Simulation summary

Calculations on Ru_{i} in rocksalt PbSe with r2SCAN+rVV10 yield a QTAIM charge of the Ru atom with the defect in the 0 charge state of 0.05 e.